First-principles data

Q: What does PBEsol+DMFT give for LiNbIrAl [F-43m]?
A: The largest lasting moment of a d shell in the paramagnet is 0.048 μB and the largest instantaneous moment of a d shell is 1.721 μB.

Q: What does r2SCAN+rVV10 give for AuPTe<sub>2</sub> [Pm]?
A: The calculated band gap is 0.0 eV.